Calculated properties

Q: What does r2SCAN+rVV10 give for RuO4 adsorbed on a full inhibitor layer of iodoethane (bound by EtI → C2H5* + I*; 2.7 per nm²) on clean copper (111) surface (supercell area of 1.48 nm²)?
A: The shortest distance from the molecule's O to the surface's Cu is 1.96 Å, the height of the precursor's Ru above the undisturbed layer's top heavy atom is -0.3 Å and the net Bader charge of the adsorbed molecule is -2.00 e.